Simulation summary

| formula | symmetry | functional | mean Cs Bader volume [Å³] | mean Am Bader volume [Å³] | mean O Bader volume [Å³] |
|---|---|---|---|---|---|
| AmCs4O4 | C2/m | r2SCAN | 35.8 | 17.1 | 16.2 |